Calculated properties

HfO2 (space group Pca21), Si on Hf's site next to Ti on Hf's site, charge +1, spin 1/2, about C1 symmetry, nucleus: O with 1 Si at 1.86 Å and 2 Hf at 2.08 to 2.21 Å, 2.27 Å from the atom with the most spin; PBEsol on HSE06 geometries (remark: a lower, rearranged state exists; the electron may be partly the host's own); isotropic ¹⁷O hyperfine coupling a -30.2 MHz; axial ¹⁷O hyperfine coupling b (A∥ = a + 2b) -41.5 MHz; quadrupole coupling eQVzz/h of ¹⁷O -2.99 MHz; net spin on the atom (in its Voronoi cell) 0.261 electrons
single Zr adatom at an A step (with a square microfacet) of Pd(111); r2SCAN+rVV10 (remark: the adatom is metastable, as it's lower once it enters or rearranges the surface; the program warned about an electronic state; the slab's magnetism may be an artefact); energy at the step's foot relative to the terrace -1.385 eV
amorphous InZnO_x (In/Zn = 2/1), In atom (bonded to 6 O; 3.99 Å from the defect) at an O vacancy holding one H (charge +1; as H on metal; the missing O was bonded to 3 In; nearest metals In at 2.1 Å, In at 2.2 Å, In at 2.5 Å, Zn at 3.1 Å and Zn at 3.1 Å); DFT (r2SCAN) (remark: such values missed their lab check, which had only other elements; a learned potential made the glass); quadrupole coupling C_Q of ¹¹⁵In -241 MHz; field-gradient asymmetry η 0.22
the first transition state in the aqueous oxidation of the Ge-Si bond of Ge(OH)3-SiH3 (a cluster model of SiGe) by ClO⁻, 3 further explicit waters, etchant at 1 mol/L, multistep oxidation; at this point: Si-O forms; B3LYP-D4/C-PCM; Ge-Si distance (bond to the leaving group) 2.411 Å; magnitude of the imaginary frequency 73 cm-1
SiOₓ glass (x = 1.75, simulated as Si40O70), one NH3 molecule, at one cell's bottleneck, in a ring of 8 Si and 7 O atoms, centred 2.39 Å from the nearest atom of the undisturbed glass, closest contact H to O 1.98 Å, at the transition state; r2SCAN+rVV10 (remark: the glass is a bond-switching model); harmonic wavenumber of the guest with the glass held still (highest mode) 3620 cm-1; harmonic wavenumber of the guest with the glass held still (2nd highest mode) 3590 cm-1; harmonic wavenumber of the guest with the glass held still (3rd highest mode) 3470 cm-1; harmonic wavenumber of the guest with the glass held still (4th highest mode) 1660 cm-1; harmonic wavenumber of the guest with the glass held still (5th highest mode) 1640 cm-1; harmonic wavenumber of the guest with the glass held still (6th highest mode) 1070 cm-1
bare (0001)-oriented β-Si3N4 surface, C atom (in C6H18N3Si; bonded to 3 H and N; C-N 1.50 Å; one of 4 alike) of reacted SiH(NMe2)3 (split into C6H18N3Si (on N and Si) and H (on N)), surface coverage 0.67 nm⁻²; PBEsol ΔSCF on r2SCAN+rVV10 geometries (remark: not checked against measurements; the surface is metastable, as it has a lower form; other products may be lower); core-level C 1s binding-energy shift (relative to C bonded to 3 H and N in gaseous SiH(NMe2)3) 0.08 eV
Co (space group P6_3/mmc, no. 194), freestanding 1.1 nm thick membrane with (11-20) surface orientation, made, 9-layer slab; DFT (PBEsol) (remark: not checked against measurements); excess energy over the bulk crystal (0 K) 0.344 eV/atom; excess energy per nominal surface area (0 K) 2.94 J/m²
amorphous InGaZnO4 with 6.9 OH per nm², N atom (in C6H19N3OTa; bonded to 2 C and Ta; one of 2 alike) of the adsorbed product of the step O-Ta(NMe2)4* + H2O → O-Ta(NMe2)3(OH)* + HNMe2 (earlier: Ta(NMe2)5 binds at O-H and loses NMe2 as HNMe2), coverage 0.86 per nm²; HSE06 ΔSCF on r2SCAN+rVV10 geometries (remark: its lab check passed, but had no case like this; one small patch, and a learned potential made the glass; the surface is metastable, as it has a lower form; the product may have lower forms); core-level N 1s binding energy (from the vacuum level of the adsorbate-free surface, calibrated to one measured line) 402.77 eV
non-crystalline In–Ga–Zn oxide with [In]:[Ga]:[Zn] = 1:2:1, O atom (bonded to 1 In, 1 Ga and 1 Zn; 3.85 Å from the defect) at interstitial H (charge -1; as a hydroxyl; nearest metals Ga at 2.4 Å, Zn at 2.6 Å, In at 3.0 Å, Ga at 3.1 Å and Ga at 3.5 Å); LAK on r2SCAN geometries (remark: such values missed their lab check; a learned potential made the glass; it may ionize in a larger cell; metals trap two of the electrons, and in HSE06 such forms are almost never as stable as charge +1); quadrupole coupling C_Q of ¹⁷O 4.96 MHz
CaO (space group Fm-3m, no. 225), cleavage along the (110) plane, stepped fracture surface, lateral cell size 4.79 Å by 6.78 Å; DFT (r2SCAN) (remark: not checked against measurements); relaxed work of separation (both faces together, for the lowest structure found in r2SCAN) 2.53 J/m²
NiSi (space group Pnma, no. 62), freestanding 1.11 nm thick membrane with (001) surface orientation, made, 16-atomic-layer slab, both surfaces Si-terminated, unrelaxed spacing of 0.59 Å to the subsurface Ni layer, ordered F adlayer (5.9 atoms/nm²) on the top surface, T = 300 K, transport along [010]; DFT (r2SCAN) (remark: not checked against measurements); ballistic conductance per width 8.28 G₀/nm; ballistic conductance per cross-sectional area 0.576 ×10¹⁵ S/m²; ratio to the bulk's ballistic conductance per area 1.02; ratio to the bulk's conductivity (at the same constant relaxation time) 0.824; ratio to the clean film's ballistic conductance (along the same crystal direction) 1.08
ordered Ga0.75Al0.25P (space group P-43m, no. 215), rhodium-on-aluminum substitution, alloy with ordered site occupancies; r2SCAN with HSE06 band edges (remark: a lower state may be missing; such peaks were too low in GaN); emission peak if radiative (electron capture at charge +1) 1.04 eV